Q: What does DFT (LDA) give for Lu₂Hf₂O₅Se₂ in I4/mmm, No. 139?
A: The hole mass (harmonic mean over directions) is 0.447 m_e.

Q: What does DFT-PBEsol give for half-Heusler TiIrSb in F-43m?
A: The hole mass (harmonic mean over directions) is 0.574 m_e, the shear modulus (Hill average) is 67.04 GPa, the Young's modulus (Hill average) is 178.1 GPa, the elastic constant C11 is 252.3 GPa and the elastic constant C12 is 133.1 GPa.

Task: estimate the DFT-r2SCAN result for CsRbSiH₆ in F4̄3m, No. 216.
Answer: hole mass (harmonic mean over directions) 1.806 m_e, highest zone-centre vibration of the computed cell 1805 cm⁻¹ and energy of mixing from Cs2SiH6 and Rb2SiH6 in the Fm-3m structure 5.494 meV/atom

Q: What does DFT (LDA) give for CaAlGa₃O₇ in P1, No. 1 (remark: doubtful)?
A: The hole mass (harmonic mean over directions) is 1.669 m_e.

Q: What does DFT-r2SCAN give for Mg2SrO3 in P-3m1?
A: The hole mass (harmonic mean over directions) is 0.871 m_e, the shear modulus (Hill average) is 79.86 GPa, the Young's modulus (Hill average) is 199.1 GPa, the elastic constant C11 is 220.3 GPa and the elastic constant C12 is 90.03 GPa.

Q: What does TASK give for Na₂LiInBr₄Cl₂ in P1, No. 1?
A: The hole mass (harmonic mean over directions) is 3.777 m_e.

Q: What does DFT-r2SCAN give for Ba4Sn3GeO12 in P1?
A: The hole mass (harmonic mean over directions) is 4.378 m_e and the highest zone-centre vibration of the computed cell is 784.2 cm⁻¹.

Q: What does DFT-r2SCAN give for Ba₄CdTe₅ in I4/mmm, No. 139?
A: The hole mass (harmonic mean over directions) is 0.651 m_e.

Task: estimate the vdW-DF result for K₂NaBr₃ in Immm, No. 71.
Answer: hole mass (harmonic mean over directions) 1.443 m_e, shear modulus (Hill average) 9.77 GPa, Young's modulus (Hill average) 24.86 GPa, highest zone-centre vibration of the computed cell 162.2 cm⁻¹, Poisson's ratio (Hill average) 0.273 and longitudinal speed of sound in a polycrystal 3.389 km/s

Q: What does HLE17 give for LiAgIn₂Se₄ in I4̄, No. 82?
A: The hole mass (harmonic mean over directions) is 0.652 m_e.

Task: estimate the DFT-HSE06 result for AgCuCdGeSe₂S₂ in C2, No. 5.
Answer: hole mass (harmonic mean over directions) 0.341 m_e and energy of mixing from AgCuCdGeSe4 and AgCuCdGeS4 in the I-4 structure 6.002 meV/atom

Q: What does HISS give for ZnCdSn₃O₈ in Cm, No. 8 (remark: doubtful)?
A: The hole mass (harmonic mean over directions) is 2.181 m_e.

Task: estimate the MVS result for KSbTe2 in R-3m (remark: doubtful).
Answer: hole mass (harmonic mean over directions) 0.972 m_e

Q: What does DFT-r2SCAN give for Hf₂Ir₂BiSb in P4̄m2, No. 115?
A: The hole mass (harmonic mean over directions) is 0.174 m_e.

Q: What does DFT-r2SCAN give for CsLiCdS₂ in I4̄m2, No. 119?
A: The hole mass (harmonic mean over directions) is 0.929 m_e.

Task: estimate the DFT-r2SCAN result for MgHgIn2F10 in P-1 (remark: doubtful).
Answer: hole mass (harmonic mean over directions) 5.472 m_e

Q: What does DFT (LDA) give for Ba4Sr2Te3S3 in Cm?
A: The hole mass (harmonic mean over directions) is 0.413 m_e.

Q: What does SCAN+rVV10 give for Ca2BiSbO6 in R-3?
A: The hole mass (harmonic mean over directions) is 1.719 m_e.

Q: What does TM give for K₄HClBr₂ in P2/m, No. 10 (remark: doubtful)?
A: The hole mass (harmonic mean over directions) is 4.720 m_e.

Task: estimate the r2SCAN+D3(BJ) result for SrZnC₂O₆ in R3̄, No. 148.
Answer: hole mass (harmonic mean over directions) 2.690 m_e

Task: estimate the DFT (LDA) result for Ag₃ScCl₆ in R3̄, No. 148 (remark: doubtful).
Answer: hole mass (harmonic mean over directions) 0.925 m_e

Q: What does DFT-PBEsol give for Rb₂SeCl₄I₂ in I4/m, No. 87 (remark: doubtful)?
A: The hole mass (harmonic mean over directions) is 1.100 m_e.

Q: What does WC give for Pb₂Ga₂O₅ in Ima2, No. 46?
A: The hole mass (harmonic mean over directions) is 0.631 m_e.

Task: estimate the DFT-r2SCAN result for Ba₃Sr₂SnS₆ in C2, No. 5 (remark: doubtful).
Answer: hole mass (harmonic mean over directions) 1.357 m_e